Simulation summary

When Rb2Fe(SO4)2·6H2O Tutton salt is calculated with r2SCAN+U, the average QTAIM atomic volume of Rb is 27.1 Å³, the average QTAIM atomic volume of Fe is 9.9 Å³, the average QTAIM atomic volume of H is 1.7 Å³, the average QTAIM atomic volume of S is 3.6 Å³ and the average QTAIM atomic volume of O is 17.8 Å³. We ran r2SCAN+rVV10 on La1 Na1 S4 U1 [Imma] and found that its average QTAIM atomic volume of Na is 11.0 Å³, its average QTAIM atomic volume of La is 21.5 Å³, its average QTAIM atomic volume of U is 19.9 Å³ and its average QTAIM atomic volume of S is 36.8 Å³. When Mg3 Mn1 S4 [P2/c] is calculated with r²SCAN, the average QTAIM atomic volume of Mg is 5.6 Å³, the average QTAIM atomic volume of Mn is 11.4 Å³ and the average QTAIM atomic volume of S is 28.1 Å³. We ran r2SCAN+rVV10 on Br3 Cs2 F2 Rb3 [I4/mmm] and found that its average QTAIM atomic volume of Cs is 34.9 Å³, its average QTAIM atomic volume of Rb is 31.6 Å³, its average QTAIM atomic volume of Br is 53.7 Å³ and its average QTAIM atomic volume of F is 16.9 Å³.